DFT results

crystal; space group; theory; remark; ΔH_mix relative to CoAuIn2 (Cmmm) and CuAuIn2 (Cmmm) [meV/atom]
CoCu2Au3In6; P2/m; r²SCAN; doubtful: it includes the strain energy of another functional's geometry; 4.959